At the MACE-MPA-0 (machine-learned potential) level, Al_{Pt}^× (site 2 of 3) in Al3CuPt4Sr2 [P-4m2] (30-atom cell, μ_i = μ_i(pure element)) shows a defect formation enthalpy ΔH_f of 1.70 eV.
According to PET-OMat-S (machine-learned potential), Bi_{i}^× in As2BiSeY4 [P2/m] (32-atom cell, μ_i = μ_i(pure element)) has a defect formation enthalpy ΔH_f of 3.34 eV.
At the hybrid DFT (HSE06) level, Ge_{Ti}^× (site 1 of 3) in GeO8Ti3 [P2] (24-atom cell, μ_i = μ_i(pure element)) shows a defect formation enthalpy ΔH_f of 4.72 eV.
At the rSCAN level, a neutral Mg vacancy (next to 1 Ca, 10 Mg and 1 Zr) in CaMg14Zr [P-6m2] (32-atom cell, from the pure elements) (remark: doubtful: it includes the strain energy of another functional's geometry) shows a defect formation enthalpy ΔH_f of 0.56 eV.
At the MACE-MPA-0 (machine-learned potential) level, V_{Ga}^× (next to 6 Ga, 3 Nb and 3 Zr) in C2Ga2NbZr3 [P3m1] (32-atom cell, μ_i = μ_i(pure element)) shows a defect formation enthalpy ΔH_f of 2.28 eV.
At the WC level, a neutral Ti vacancy in Ba2LaTi2O7 [I4/mmm] (24-atom cell, from the pure elements) (remark: doubtful: it includes the strain energy of another functional's geometry) shows a defect formation enthalpy ΔH_f of 9.51 eV.
According to DFT (r2SCAN), Si_{i}^× in Ge3Rh6SiSr [P-6m2] (33-atom cell, μ_i = μ_i(pure element)) has a defect formation enthalpy ΔH_f of 2.32 eV.
According to DFT (r2SCAN), V_{O}^× in Bi2IO4Pr [P4/mmm] (32-atom cell, μ_i = μ_i(pure element)) (remark: doubtful: it includes the strain energy of another functional's geometry) has a defect formation enthalpy ΔH_f of 4.07 eV.
According to DFT (r2SCAN), V_{Y}^× in LaRu2YZn [Imm2] (30-atom cell, μ_i = μ_i(pure element)) has a defect formation enthalpy ΔH_f of 2.79 eV.
At the DFT (PBEsol) level, a neutral Si vacancy (next to 3 Hf and 6 Pd) in HfPdSi [P31m] (27-atom cell, from the pure elements) shows a defect formation enthalpy ΔH_f of 1.82 eV.
According to r²SCAN+D3(BJ), O_{i}^× in C8Nb3Ta4V [P2/m] (32-atom cell, μ_i = μ_i(pure element)) has a defect formation enthalpy ΔH_f of 2.15 eV.
At the PET-OMAD-S (machine-learned potential) level, V_{As}^× in half-Heusler AsIrZr (48-atom cell, μ_i = μ_i(pure element)) shows a defect formation enthalpy ΔH_f of 4.24 eV.
According to vdW-DF2, Sc_{Ir}^× (site 3 of 3) in Ir5PtSc6 [Cmmm] (36-atom cell, μ_i = μ_i(pure element)) (remark: doubtful: it includes the strain energy of another functional's geometry) has a defect formation enthalpy ΔH_f of 3.13 eV.
According to hybrid DFT (HSE06), V_{Mo}^× (site 4 of 7) in Mo13Ta2 [P-1] (30-atom cell, Mo-rich growth conditions) (remark: doubtful: it includes the strain energy of another functional's geometry) has a defect formation enthalpy ΔH_f of 4.21 eV.
According to DFT (PBEsol), V_{Ag}^× (next to 2 Ag and 10 Au) in Ag3Au13 [Amm2] (32-atom cell, Au-rich growth conditions) has a defect formation enthalpy ΔH_f of 0.63 eV.
According to DFT (r2SCAN), V_{S}^× (next to 1 Cd and 3 Zn) in Cd2S3Te3Zn4 [P3m1] (48-atom cell, μ_i = μ_i(pure element)) has a defect formation enthalpy ΔH_f of 3.17 eV.
According to OFR2, V_{Ge}^× (site 1 of 3) in Ge3Si4Sn7 [P1] (42-atom cell, μ_i = μ_i(pure element)) (remark: doubtful: it includes the strain energy of another functional's geometry) has a defect formation enthalpy ΔH_f of 2.20 eV.
At the PET-OMAD-S (machine-learned potential) level, Mg_{Sn}^× in MgPt6Sn [P4/mmm] (32-atom cell, μ_i = μ_i(pure element)) shows a defect formation enthalpy ΔH_f of -0.63 eV.
According to hybrid DFT (HSE06), V_{S}^× in HgSSe2Zn2 [Cm] (36-atom cell, μ_i = μ_i(pure element)) has a defect formation enthalpy ΔH_f of 2.35 eV.
According to AM05, a neutral Sn vacancy in Ni3InSnSe2 [R-3m] (28-atom cell, from the pure elements) (remark: doubtful: it includes the strain energy of another functional's geometry) has a defect formation enthalpy ΔH_f of 1.61 eV.
According to DFT (r2SCAN), As_{Sb}^× in AsLa6Sb2Te3 [P-1] (36-atom cell, μ_i = μ_i(pure element)) has a defect formation enthalpy ΔH_f of -0.67 eV.
According to DFT (LDA), V_{In}^× (site 2 of 4) in Ga2In4SSe5 [P3m1] (36-atom cell, μ_i = μ_i(pure element)) (remark: doubtful: it includes the strain energy of another functional's geometry) has a defect formation enthalpy ΔH_f of 2.40 eV.
According to OFR2, V_{Ti}^× in K2S3Ti [C2/c] (24-atom cell, μ_i = μ_i(pure element)) (remark: doubtful: it includes the strain energy of another functional's geometry) has a defect formation enthalpy ΔH_f of 6.20 eV.
According to r²SCAN+D3(BJ), V_{S}^× (site 2 of 2) in Pt3S2Se3Te [Cm] (27-atom cell, μ_i = μ_i(pure element)) has a defect formation enthalpy ΔH_f of 1.89 eV.
At the PET-MAD-S 1.6+D3(BJ) (machine-learned potential) level, As_{Al}^× (site 4 of 7) in Al7As2InP6 [Cm] (32-atom cell, μ_i = μ_i(pure element)) shows a defect formation enthalpy ΔH_f of 2.62 eV.
At the PET-MAD-S 1.6 (machine-learned potential) level, a neutral Ga vacancy (site 1 of 3) in Ca2Cu3ZnGa4 [P-4m2] (30-atom cell, from the pure elements) shows a defect formation enthalpy ΔH_f of 1.61 eV.
At the DFT (LDA) level, V_{Br}^× (site 2 of 2) in Br2ClCs4H [P2/m] (32-atom cell, μ_i = μ_i(pure element)) (remark: doubtful: it includes the strain energy of another functional's geometry) shows a defect formation enthalpy ΔH_f of 4.54 eV.
According to DFT (r2SCAN), B_{i}^× in B2O5SrZn [C2] (27-atom cell, μ_i = μ_i(pure element)) has a defect formation enthalpy ΔH_f of 3.21 eV.
At the r²SCAN+D3(BJ) level, Sn_{Se}^× (site 3 of 4) in Se8Sn2TaTi [C2/m] (24-atom cell, μ_i = μ_i(pure element)) shows a defect formation enthalpy ΔH_f of 1.59 eV.
According to BEEF-vdW, N_{i}^× in LaP2Pd4 [P42/mnm] (28-atom cell, μ_i = μ_i(pure element)) (remark: doubtful: it includes the strain energy of another functional's geometry) has a defect formation enthalpy ΔH_f of 0.57 eV.
At the r²SCAN+rVV10 level, V_{O}^× (site 4 of 4) in O8Pb2TeU [P21/c] (24-atom cell, μ_i = μ_i(pure element)) shows a defect formation enthalpy ΔH_f of 1.95 eV.
At the SCAN+rVV10 level, V_{O}^× (site 2 of 2) in BaO8SrW2 [I-4m2] (36-atom cell, μ_i = μ_i(pure element)) (remark: doubtful: it includes the strain energy of another functional's geometry) shows a defect formation enthalpy ΔH_f of 5.36 eV.